(101)-oriented alpha-cristobalite SiO$_2$ with 4.9 Q3 Si-OH surface sites per nm², band of the Si-O stretch of O bonded to Ge and Si (mixed with the bend of OH bonded to Ge; Ge-O stretch of O bonded to Ge and Si; 2 modes per cell) at the reacting site before the step Ge-O-H* + Hf(NMe2)4 → Ge-O-Hf(NMe2)3* + HNMe2 (earlier: GeCl4 binds at O-H and loses Cl as HCl, then H2O replaces the grafted group's Cl with OH, releasing HCl (three times)), 1.6 nm² cell by PBEsol -> average bond length for the stretching mode 1.613 Å